First-principles data

We ran HSE06 on a Li<sub>Cd</sub> center in Cd<sub>3</sub>MgTe<sub>4</sub> [I-42m, No. 121] (site 2b at 0 0 0.5) (remark: further charges may be stable) and found that its transition level above valence band (+1/-1) is 0.15 eV and its transition level below conduction band (+1/-1) is 1.86 eV.

We ran DD-RSH-CAM on a Pd<sub>C</sub> center in diamond (C) and found that its transition level above valence band (+2/+1) is 1.23 eV, its transition level below conduction band (+2/+1) is 4.35 eV, its transition level above valence band (+1/0) is 2.52 eV, its transition level below conduction band (+1/0) is 3.06 eV, its transition level above valence band (0/-1) is 3.85 eV and its transition level below conduction band (0/-1) is 1.72 eV.

When a Sb<sub>Sn</sub> center in beta-SnS is calculated with HSE06 (remark: By its imaginary polar vibration the perfect crystal would distort at 0 K, and these numbers are for the undistorted form), the transition level above valence band (+1/0) is 0.56 eV and the transition level below conduction band (+1/0) is 0.00 eV.

We ran r²SCAN with HSE06 band edges on a S<sub>Si</sub> center in AgLa<sub>3</sub>SiS<sub>7</sub> [P6<sub>3</sub>, No. 173] and found that its transition level above valence band (-1/-2) is 1.81 eV and its transition level below conduction band (-1/-2) is 0.99 eV.

When a N<sub>Te</sub> center in InAgTeSe [Cc, No. 9] is calculated with HSE06, the transition level above valence band (0/-1) is 0.04 eV and the transition level below conduction band (0/-1) is 0.88 eV.

We ran HSE06 on O vacancy in LaSiBO5 [P31] (site 3a at -0.05 0.95 0.45) (remark: further charges may be stable) and found that its transition level above valence band (+2/0) is 3.93 eV and its transition level below conduction band (+2/0) is 3.25 eV.

We ran r²SCAN with HSE06 band edges on a F<sub>S</sub> center in SnKPS<sub>4</sub> [P2<sub>1</sub>/c, No. 14] (site 4e at 0.39 0.75 0.85) and found that its transition level above valence band (+1/-1) is 1.26 eV and its transition level below conduction band (+1/-1) is 1.30 eV.

We ran HSE06 on an Y<sub>i</sub> center in CuY<sub>3</sub>O<sub>6</sub> [P-1, No. 2] and found that its transition level above valence band (+3/+2) is 0.30 eV and its transition level below conduction band (+3/+2) is 1.96 eV.